Computed values

Q: What does r²SCAN0 give for Ag2BeHfS4 (space group I-42m)?
A: The calculated electronic band gap is 3.87 eV.

Q: What does r2SCAN give for Cu3Ge (space group Pm-3m)?
A: The lattice parameter a is 3.674 angstrom, the ρ is 8.815 g/cm3, the average nearest-neighbor distance is 2.598 angstrom, the minimum first-shell coordination distance d_min of Ge is 2.598 angstrom and the longest Ge–X distance (X = first-shell neighbor) is 2.598 angstrom.

Task: estimate the SCAN0 result for BaBiHgNa (space group F-43m).
Answer: calculated electronic band gap 1.76 eV

Task: estimate the PBEsol result for MnFe5CoNi (space group Immm) (+3% biaxial strain in the (001) plane, other dimensions held).
Answer: electronic DOS in a window of about ±0.2 eV centered on the Fermi energy 1.097 states/eV per atom, electron spin polarization in an energy window around E_F -14.22 %, largest local magnetic moment (spin contribution) 2.534 μ_B and mean biaxial stress (tension positive) 11.24 GPa

Task: estimate the M11 result for MgTe (space group Fm-3m) (+1% uniaxial strain along [001]).
Answer: photon energy at which the absorption coefficient reaches 10 μm⁻¹ 8.087 eV, reflectivity R(λ = 589 nm) 12.87 %, refractive index n (λ = 589 nm) 2.119, extinction coefficient κ (λ = 589 nm) 0.000, refractive index n (λ = 193 nm) 2.547 and extinction coefficient κ (λ = 193 nm) 0.000

Task: estimate the HSE06 result for tetragonal rutile vanadium(IV) oxide (+1.5% [110] uniaxial strain).
Answer: net magnetization 0.33 μ_B/atom

Task: estimate the PBEsol+DMFT result for TiGe2 (titanium digermanide) (space group I4/mmm).
Answer: largest lasting magnetic moment of any d shell in the paramagnetic regime 0.211 μ_B, largest unscreened (instantaneous) d-shell local moment 1.648 μ_B and quasiparticle mass enhancement 1.156

Q: What does M08-HX give for In3Al2B3P8 (space group P222) (-1% biaxial strain in the (010) plane)?
A: The calculated electronic band gap is 3.03 eV.

Task: estimate the HISS result for Ba3ZrTiRuO9 (space group Amm2).
Answer: largest local magnetic moment (spin contribution) 1.387 μ_B

Q: What does r2SCAN give for IrNi7Ge4 (space group P-3m1)?
A: The ρ is 10.45 g/cm3, the average nearest-neighbor distance is 2.381 angstrom, the lattice parameter a is 4.000 angstrom, the c lattice constant is 10.25 angstrom and the average of the 14 shortest interatomic distances from the Ir site is 2.681 angstrom.

Task: estimate the TM result for Ti4Al2Sn5Ge (space group Cm) (remark: doubtful: it includes the strain energy of another functional's geometry).
Answer: enthalpy of formation -0.40 eV atom⁻¹

Q: What does PBEsol give for CdNb2Ti (space group P42/mmc)?
A: The enthalpy of formation is 0.09 eV atom⁻¹.

Task: estimate the SevenNet-l3i5 (machine-learned potential) result for Au3Cu4In2 (space group C2/m).
Answer: lowest optical phonon frequency at Γ (imaginary shown as negative) 29.42 1/cm

Task: estimate the r2SCAN result for Al2TiW5 (space group P-4m2).
Answer: calculated electronic band gap 0.00 eV

Q: What does vdW-DF2 give for TiWO5 (space group Pmc21) (-0.75% uniaxial strain along [100])?
A: The calculated smallest direct gap is 0.803 eV.

Q: What does rMS-RPBEl give for NiSbSn (space group R-3m) (-1.5% (0001) biaxial strain, out-of-plane dimension fixed)?
A: The electronic DOS in a window of about ±0.2 eV centered on the Fermi energy is 0.502 states/eV per atom.